Simulation summary

rev-vdW-DF2 run on Hf in place of one Ti atom 4.6 Å below the Si/Ti-terminated C54-TiSi2(131) surface, axes a < b < c finished: height of Hf above the clean surface's top atoms = -4.56 Å, displacement of Hf from the lattice site = 0.03 Å, distance from Hf to the nearest Si = 2.61 Å, distance from Hf to the nearest Ti = 3.20 Å, Bader charge of Hf = 1.15 e, largest displacement of a host atom = 0.10 Å